Calculated properties

r²SCAN gives RbMgTlF4 (I4mm) (on the lattice of KMgTlF4) a lowest ω_opt(Γ) (< 0 if imaginary) of 60.85 cm^-1, a mean clamped-ion dielectric constant of 2.697, an orientationally averaged refractive index in the long-wavelength limit of 1.642 and a n_e − n_o of -0.052.
GGA-PBEsol predicts that WMo2VC4 (Pmm2) has a lowest ω_opt(Γ) (< 0 if imaginary) of 185.1 cm^-1, a total EPC strength λ of 0.451 and a 300 K electron mean free path of 6.336 nm.
r²SCAN predicts that In3Ga4As7 (R3m) has a lowest ω_opt(Γ) (< 0 if imaginary) of 29.83 cm^-1, a directionally averaged lattice thermal conductivity κ_L at 300 K of 16.07 W m⁻¹ K⁻¹, a κ_L (⊥ c, 300 K) of 17.95 W m⁻¹ K⁻¹, a lattice thermal conductivity parallel to c (300 K) of 12.31 W m⁻¹ K⁻¹ and an average lattice thermal conductivity of the isotopically pure crystal at 300 K of 16.21 W m⁻¹ K⁻¹.
GGA-PBEsol gives PtAu2 (P-3m1) a lowest ω_opt(Γ) (< 0 if imaginary) of 55.39 cm^-1.
GGA-PBEsol predicts that ordered Mg0.5Zn0.5Te (P-4m2) ((100)-plane biaxial strain: +0.5%) has a lowest ω_opt(Γ) (< 0 if imaginary) of 50.07 cm^-1.
PET-MAD-S 1.6 (machine-learned potential) predicts that MgAuAs (P63mc) has a lowest ω_opt(Γ) (< 0 if imaginary) of 51.12 cm^-1.
HISS predicts that Ag2Al (P21/m) has a lowest ω_opt(Γ) (< 0 if imaginary) of 58.12 cm^-1.
r²SCAN gives SnPbGe2 (Pmc21) a lowest ω_opt(Γ) (< 0 if imaginary) of 28.81 cm^-1.
r²SCAN predicts that InScCu2O2Te2 (P4mm) (at 15 GPa) has a lowest ω_opt(Γ) (< 0 if imaginary) of 78.94 cm^-1.
PET-OMat-S (machine-learned potential) gives La2TaNb3Au4 (C222) (on the lattice of La2TaNb3Ir4) a lowest ω_opt(Γ) (< 0 if imaginary) of -72.90 cm^-1.
r²SCAN gives Ca6AgAuIn4 (I4/mmm) a lowest ω_opt(Γ) (< 0 if imaginary) of 13.71 cm^-1.
DFT-LDA gives WC-type ZrS (under biaxial strain of +2% in the (10-10) plane, other dimensions fixed) a lowest ω_opt(Γ) (< 0 if imaginary) of 288.3 cm^-1.